## cotunnite (lead dichloride) (Pnma, orthorhombic), under +0.75% shear between [010] and [100]
DSH results
calculated band gap E<sub>g</sub>: 5.55 eV
measured: unstrained PbCl2 (orthorhombic, Pnma): band gap 4.88 eV (298 K)

## FeB-type titanium monosilicide, under +4.5% shear between [001] and [010]
WC results
near-Fermi-level density of states (DOS, window half-width ≈ 0.2 eV): 0.318 states/eV per atom

## Zr2Ni3 (Cmce)
hybrid DFT (HSE06) results
near-Fermi-level density of states (DOS, window half-width ≈ 0.2 eV): 0.770 states/eV per atom

## Rb3KZn2Pb2 (Pm, No. 6), -0.75% equibiaxial strain in (001)
DFT (PBEsol) results
remark: doubtful: the gap is so narrow that the bands may be inverted
m<sub>e</sub>*: 0.16 m_e

## HgCd6Te7 (I-4m2)
MACE-MPA-0 (machine-learned potential) results
remark: without LO-TO splitting
highest optical phonon frequency at Γ: 149 cm⁻¹

## orthorhombic germanium monoselenide, under uniaxial strain of +1.5% in the [010] direction, other dimensions fixed
hybrid DFT (HSE06) results
calculated band gap E<sub>g</sub>: 1.56 eV
measured: unstrained GeSe (Pnma): band gap 1.08 eV (indirect)

## In<sub>2</sub>Lu (P6/mmm, hexagonal)
hybrid DFT (HSE06) results
near-Fermi-level density of states (DOS, window half-width ≈ 0.4 eV): 0.320 states/eV per atom

## Si<sub>2</sub>PN<sub>3</sub> (P2<sub>1</sub>, monoclinic)
DD-RSH-CAM results
calculated band gap E<sub>g</sub>: 3.27 eV

## WCrB<sub>8</sub> (Pmn2<sub>1</sub>, orthorhombic)
PET-OMat-S (machine-learned potential) results
atomic volume: 8.0 Å3/atom

## MgAt<sub>2</sub> (P-3m1, trigonal)
MVS results
m<sub>e</sub>*: 0.46 m_e

## GaHg<sub>2</sub>CuTe<sub>4</sub> (I-4, tetragonal)
DFT (r2SCAN) results
atomic volume: 31.1 Å3/atom

## InCuGe<sub>2</sub>O<sub>6</sub> (R3, rhombohedral), in the unit cell of CuInSn<sub>2</sub>O<sub>6</sub>
DFT (r2SCAN) results
average nearest-neighbor distance ⟨d<sub>NN</sub>⟩: 2.015 Å
⟨d⟩ from the Ge site to its 6 NNs: 2.002 Å